First-principles data

[ωB97M-V//ωB97X-D3(BJ)] gas-phase dissociative electron attachment e⁻ + AgMe → Ag + CH3⁻ (remark: not checked against measurements): reaction threshold energy from thermochemistry at 0 K = 1.81 eV
[HSE] two H at a single O vacancy site in amorphous In Ga oxide with In and Ga in the atomic ratio 3:1 (remark: a learned potential made the glass; not checked against measurements; the RPA puts such levels lower in energy): standard deviation of the ε(+2/0) transition level across defect sites = 0.16 eV, SD of the (+2/0) CTL over sites, with any downhill hop taken in both charge states = 0.14 eV
[PBEsol on rescaled r2SCAN geometries] TaP in I41md, free-standing 0.5 nm thick (100) film, 3 atomic layers, 300 K, current along [001] (remark: not checked against measurements): ballistic conductance normalised to width = 1.78 G₀/nm, ballistic conductance per unit cross-sectional area = 0.278 ×10¹⁵ S/m², ballistic conductance per unit area relative to bulk = 11.5, CRTA conductivity divided by the bulk value at identical τ = 6.22, G↑/(G↑ + G↓) in the ballistic limit (↑ = majority spin) = 58 %
[rev-vdW-DF2//r2SCAN+rVV10] hydroxylated anatase TiO2(001), with 4.7 terminal OH per nm², reaction O-H* + Hf(NMe2)4 → O-Hf(NMe2)3* + HNMe2 (first ligand exchange), 1.28 nm² cell (remark: not checked against measurements; charge probably enters the slab's conduction band, so it's sensitive to the k-mesh and method): reaction energy for the lowest-energy site found, between separated reactants and separated products = -1.61 eV
[scalar-relativistic r2SCAN] an isolated pair of neutral Sn and Bi atoms, lowest electronic state found, head-on collision, by centre-of-mass energy (remark: not checked against measurements; lacks spin-orbit coupling, which matters here): minimum interatomic separation R_min in a collision at 1 eV = 2.099 angstrom, minimum interatomic separation R_min in a collision at 3 eV = 2.003 angstrom, minimum interatomic separation R_min in a collision at 10 eV = 1.813 angstrom, minimum interatomic separation R_min in a collision at 30 eV = 1.578 angstrom, minimum interatomic separation R_min in a collision at 100 eV = 1.295 angstrom
[r²SCAN] C in Fd-3m, intrinsic stacking fault on (111), under 2% tensile biaxial strain in the plane (remark: not checked against measurements): planar fault energy = 410 mJ/m²
[CCSD(T)//ωB97X-D3(BJ)] electron-attachment-induced cleavage of vapor-phase HfOCl2 into neutral HfCl2 and the atomic oxygen anion (remark: not checked against measurements; spin-contaminated): reaction threshold energy from thermochemistry at 0 K = 5.85 eV
[scalar-relativistic r2SCAN] Ni–Tc pair (neutral atoms, isolated), spin-polarized (unrestricted), lowest state found: excess of α over β electrons at an interatomic distance of 0.7 Å = 3, excess of α over β electrons at an interatomic distance of 0.8 Å = 3, excess of α over β electrons at an interatomic distance of 0.9 Å = 3, excess of α over β electrons at an interatomic distance of 1 Å = 3, excess of α over β electrons at an interatomic distance of 1.1 Å = 1, excess of α over β electrons at an interatomic distance of 1.2 Å = 1
[DD-PBE0 on HSE06 geometries] α-Al2O3, nearest-neighbor v_O–v_O pair, charge -1, spin 1/2, about Ci symmetry, nucleus: Al with 6 O at 1.84 to 1.98 Å, 5.52 Å from the atom with the most spin, mean of 2 alike: ²⁷Al quadrupolar coupling constant = 2.63 MHz, Voronoi spin population of the atom = 0.003 electrons
[RPBE ΔSCF on r2SCAN+rVV10 geometries] adsorbate-free Ru (0001) facet, Si atom (in SiH; bonded to H, and to 3 Ru of the surface) of reacted SiH3 (split into SiH (on Ru) and 2 × H (on Ru)), surface concentration Γ = 0.99 nm⁻² (remark: its lab check passed, but had no case like this; other products may be lower): Fermi-referenced Si 2p3/2 XPS binding energy calibrated to a single measured peak = 98.90 eV
[HSE06 (partly with r2SCAN force constants) + T-matrix and Boltzmann transport] alpha-Ga2O3, P_O, defect charge -1, conc. 1E20 cm-3, temp. 300 K, relaxation-time approx., w/o free-carrier scattering (remark: the same calculation in r2SCAN missed its lab check on dopants that give free carriers; the defect's scattering is probably a little low): frequency below which phonons contribute 50% of κ_L = 2.4 THz, phonon mean free path at 50% cumulative thermal conductivity = 47 nm
[r2SCAN+rVV10] SiMe3(NMe2) adsorbed on bare Pd(111), coverage 0.95 per nm², intact: adsorbate charge state from Bader charge analysis (net charge, electron gain negative) = 0.15 e, ΔΦ_ads = -1.37 eV